DFT results

## SnGeO$_{4}$ (Cmmm)
rigid-ion Morse (force field) results
remark: without LO-TO splitting
highest optical phonon frequency at Γ: 917 cm^-1

## NaLiS$_{2}$ (P6$_{3}$/mmc)
GGA-PBEsol results
remark: without LO-TO splitting
highest optical phonon frequency at Γ: 414 cm^-1

## BaSrPb2O6 (Fm-3m)
WC results
remark: without LO-TO splitting
highest optical phonon frequency at Γ: 671 cm^-1

## W$_{6}$AlSiC$_{4}$ (P$\bar{6}$m2)
PET-OMat-S (machine-learned potential) results
remark: without LO-TO splitting
highest optical phonon frequency at Γ: 677 cm^-1